Simulation summary

| Compound | Symmetry | System | Theory | Density of electronic states g(E) within roughly 0.2 eV on either side of the Fermi level [states/eV per atom] | Mean Fermi velocity ⟨vF⟩ [10⁵ m/s] |
|---|---|---|---|---|---|
| intermetallic VMo | Imma, No. 74 | lattice parameters set to NbMo values | r2SCAN+SOC | 0.919 | 3.858 |